{"formula": "scission of surface-bound CHCHCHC into surface-bound CHCHCH and a carbon adatom on Rh(100)", "xc": "rev-vdW-DF2", "stretched C–C distance of the dissociating bond in the transition state [angstrom]": 1.66, "imaginary frequency of the transition state (magnitude, rigid slab) [cm^-1]": 205, "q_Bader(ads) at the TS [e]": -0.71, "ZPE correction to the forward barrier [eV]": -0.04}
{"formula": "reaction cyclo[CCHCHCHCH]* → CHCHCHCHC* on Al/Cu-terminated θ-CuAl2(101)", "xc": "rev-vdW-DF2", "stretched C–C distance of the dissociating bond in the transition state [angstrom]": 2.17, "imaginary frequency of the transition state (magnitude, rigid slab) [cm^-1]": 296, "q_Bader(ads) at the TS [e]": -1.73, "ZPE correction to the forward barrier [eV]": -0.09}
{"formula": "the reaction CHCHCCHCH* → CHCHCCH* + CH* on Ir(100)", "xc": "rev-vdW-DF2", "stretched C–C distance of the dissociating bond in the transition state [angstrom]": 2.12, "imaginary frequency of the transition state (magnitude, rigid slab) [cm^-1]": 323, "q_Bader(ads) at the TS [e]": -0.76, "ZPE correction to the forward barrier [eV]": -0.09}